Computed values

At the DFT (r2SCAN) level, a (100)-oriented surface of tetragonal Ti4NbGa3 (space group I4/mcm, no. 140) (film thickness 10.1 Å) shows a work function φ of 4.11 eV.